Simulation summary

r2SCAN+rVV10 gives the reaction P-O + HCl → P-Cl + H-O of one molecule with one P-O bond in PSG with a 1:8 P:Si atomic ratio (modeled as Si32P4O74) (product state for one 1.6 Å P–O bond chosen for a low-energy transition state, attacked P bonded to 4 O, leaving O bonded to 2 P with a bond angle of 133°) (remark: the glass is a bond-switching model) a Bader charge of the attacked P of 3.57 e, a Bader charge of the leaving O of -1.47 e, a Bader charge of the molecule's Cl of -0.60 e and a Bader charge of the transferred H of 0.69 e.

r2SCAN+rVV10 predicts that the reaction P=O + NH3 → P(NH2)-OH of one molecule with one P=O bond in Si28B6P4O75 model of BPSG with three B and two P for every 14 Si (at one 1.45 Å bond picked as typical, with the attacked P bonded to O at 1.45, O at 1.56, O at 1.57 and O at 1.58 Å, and the double bond's O to 1 P, in the product) (remark: the glass is a bond-switching model) has a Bader charge of the attacked P of 3.74 e, a Bader charge of the double bond's O of -1.42 e, a Bader charge of the molecule's N of -1.47 e and a Bader charge of the transferred H of 0.67 e.